Calculated properties

The point defect Cr_W in Ti3WAl2 (P4/mmm) (1/4 substitution) was studied in r2SCAN, where its lattice constant a equals 3.209 Å, its lattice constant c equals 9.271 Å, its mean distance from the doped site to its 14 nearest neighbours equals 2.868 Å and its change in volume per atom equals -1.116 %. TiAlCl6 (R-3) was studied in PBEsol, where its volume equals 20.8 Å³/atom. The point defect Cu_Hf (6-fold site) in Hf3Si2 (P4/mbm) (1/18 substitution) was studied in r2SCAN+rVV10, where its density of states within about 0.4 eV of the Fermi level equals 0.561 states/eV per atom. N substituting for C in Ta3ZnC2 (P63/mmc) (1 in 16) was studied in PBEsol, where its substitution energy equals -0.78 eV. Within vdW-DF-cx, a (1 1 0) slab of Ca3Pt4Ga2 (C2/m) (7.8 Å thick layer) is found to have a calculated band gap of 0.00 eV. Within PBEsol+DMFT, a neutral Cs vacancy in CsCrSe2 (R-3m) (52-atom cell) is found to have a largest lasting moment of a d shell in the paramagnet of 3.284 μB and a largest instantaneous moment of a d shell of 3.480 μB. A (1 1 0) slab of MnFe2Ni3 (Amm2) (4.9 Å thick layer) was studied in BLYP, where its density of states within about 0.2 eV of the Fermi level equals 1.124 states/eV per atom, its spin polarisation near the Fermi level equals -55.34 % and its largest spin moment on one atom equals 3.740 μB. Within r2SCAN, the point defect Pb_Ga (site 2 of 3) in Mg2NiGa8 (Cmmm) (1/24 substitution) is found to have a substitution energy of 0.74 eV.